Calculated properties

* Mn substituting for Ni at the (111) twin boundary in MnP-type NiSi, substituting on the most open Ni site, one solute atom per 1.14 nm²: r²SCAN (remark: not checked against measurements) segregation energy from a substitutional site in bulk NiSi (negative if bound) -0.33 eV